When Pb2TiO4 (space group I4/mmm) (on the lattice of Ca2TiO4) is calculated with HSE03, the computed smallest direct gap is 1.963 eV.
When Ca2Ti2SnO8 (space group C2/m) is calculated with DD-RSH-CAM, the computed smallest direct gap is 6.637 eV.
We ran HSE06+D3 on LaFCl2 (space group R3m) (+1.5% uniaxial strain along [1-100]) (remark: doubtful: two programs disagree under rev-vdW-DF2) and found that its computed smallest direct gap is 6.191 eV.
We ran hybrid DFT (HSE06) on C40 tungsten disilicide (+1.6% uniaxial strain along [1-100], other dimensions held) and found that its computed smallest direct gap is 1.087 eV.